{"compound": "inverse trirutile Cr2WO6(110) slab", "method": "DFT-r2SCAN", "remark": "with the H2O and NH3 split", "adsorption energy of H2O on a metal or metalloid ion less that of NH3 [eV]": -0.36}
{"compound": "Li4Ni3Fe3Sn2O16(010) slab", "space_group": "Cm, monoclinic", "method": "r2SCAN+U", "remark": "with the H2O and NH3 split", "adsorption energy of H2O on a metal or metalloid ion less that of NH3 [eV]": -0.40}